When He diffusing interstitially in body-centered cubic niobium metal (path: the lowest for long-range travel) is calculated with GGA-PBEsol (remark: this method makes the host too soft in shear; an unconfirmed saddle; this method missed its lab check), the rate of change of the diffusion barrier with equibiaxial tensile strain in the (110) plane, lowest value over orientations is -9 meV/%, the strain derivative of the migration barrier for biaxial strain in the (110) plane (tensile positive), maximum over orientations is 2 meV/%, the smallest signed change in migration barrier per unit tensile strain over all orientations, uniaxial stress along [100] is -3 meV/% and the largest (most positive) strain coefficient of the migration energy among orientations, under uniaxial tension along [100] is -1 meV/%.